At the r2SCAN level, Mg8RhCu2 [C2/m] shows an absorption of a small sphere in water (400 to 700 nm) of 15 μm²/μm³ and an absorption of a small sphere in water (700 to 1350 nm) of 3.4 μm²/μm³. According to r2SCAN+rVV10, monoclinic SbTeSe [C2/m] has an absorption of a small sphere in water (400 to 700 nm) of 6.9 μm²/μm³ and an absorption of a small sphere in water (700 to 1350 nm) of 2.3 μm²/μm³. According to r2SCAN, MgAuZn11 [C2/m] has an absorption of a small sphere in water (400 to 700 nm) of 7.1 μm²/μm³ and an absorption of a small sphere in water (700 to 1350 nm) of 2.2 μm²/μm³. According to r2SCAN+rVV10, monoclinic ScZr$_2$Te$_4$ [C2/m] has an absorption of a small sphere in water (400 to 700 nm) of 12 μm²/μm³ and an absorption of a small sphere in water (700 to 1350 nm) of 8.3 μm²/μm³. According to r2SCAN, cubic NbNi$_2$Zn [Fm-3m] has an absorption of a small sphere in water (400 to 700 nm) of 9.8 μm²/μm³ and an absorption of a small sphere in water (700 to 1350 nm) of 5.8 μm²/μm³. According to r2SCAN, orthorhombic Fe$_5$Ge [Cmmm] has an absorption of a small sphere in water (400 to 700 nm) of 16 μm²/μm³ and an absorption of a small sphere in water (700 to 1350 nm) of 5.2 μm²/μm³. According to r2SCAN, rhombohedral germanium triphosphide [R-3m] has an absorption of a small sphere in water (400 to 700 nm) of 7.7 μm²/μm³ and an absorption of a small sphere in water (700 to 1350 nm) of 9.0 μm²/μm³. At the r2SCAN+rVV10 level, La8GeBi3Te4 [R-3m] shows an absorption of a small sphere in water (400 to 700 nm) of 11 μm²/μm³ and an absorption of a small sphere in water (700 to 1350 nm) of 7.3 μm²/μm³. According to r2SCAN, monoclinic RaMg$_3$Pb$_2$ [C2/m] has an absorption of a small sphere in water (400 to 700 nm) of 12 μm²/μm³ and an absorption of a small sphere in water (700 to 1350 nm) of 3.7 μm²/μm³. According to r2SCAN, Ca3Pt3CuAs4 [Pmmm] has an absorption of a small sphere in water (400 to 700 nm) of 16 μm²/μm³ and an absorption of a small sphere in water (700 to 1350 nm) of 9.5 μm²/μm³. According to r2SCAN, La6RuAg5 [Cmmm] has an absorption of a small sphere in water (400 to 700 nm) of 20 μm²/μm³ and an absorption of a small sphere in water (700 to 1350 nm) of 7.7 μm²/μm³. At the r2SCAN level, tetragonal LaMg$_6$Ga$_2$ [P4/mmm] shows an absorption of a small sphere in water (400 to 700 nm) of 11 μm²/μm³ and an absorption of a small sphere in water (700 to 1350 nm) of 3.3 μm²/μm³. According to r2SCAN, tetragonal SrPtIn$_5$ [P4/mmm] has an absorption of a small sphere in water (400 to 700 nm) of 15 μm²/μm³ and an absorption of a small sphere in water (700 to 1350 nm) of 3.5 μm²/μm³. According to r2SCAN, rhombohedral Sc$_2$Ag$_2$C [R-3m] has an absorption of a small sphere in water (400 to 700 nm) of 25 μm²/μm³ and an absorption of a small sphere in water (700 to 1350 nm) of 7.5 μm²/μm³. According to r2SCAN, monoclinic Ca$_3$RhGa$_3$ [C2/m] has an absorption of a small sphere in water (400 to 700 nm) of 27 μm²/μm³ and an absorption of a small sphere in water (700 to 1350 nm) of 6.3 μm²/μm³. At the r2SCAN level, CaLaB12 [Fm-3m] shows an absorption of a small sphere in water (400 to 700 nm) of 7.1 μm²/μm³ and an absorption of a small sphere in water (700 to 1350 nm) of 20 μm²/μm³.